Simulation summary

| compound | space group | case | theory | remark | ¹⁷O Fermi contact term [MHz] | ¹⁷O anisotropic HFCC A_aniso (A∥ = A_iso + 2A_aniso) [MHz] | ¹⁷O quadrupole coupling constant [MHz] | η | net spin within the atom's Voronoi cell [electrons] | atomic s spin population ρs (PAW sphere) [electrons] |
|---|---|---|---|---|---|---|---|---|---|---|
| alpha-quartz SiO2 | P3221, trigonal | N–P complex (NO–PSi), charge -1, spin 1/2, about C1 symmetry, nucleus: O with 1 Si at 1.60 Å and 1 P at 1.79 Å, 1.79 Å from the atom with the most spin | HSE06 hybrid DFT | this charge is never the stable one | -118 | -32.3 | -5.33 | 0.69 | 0.196 | 0.014 |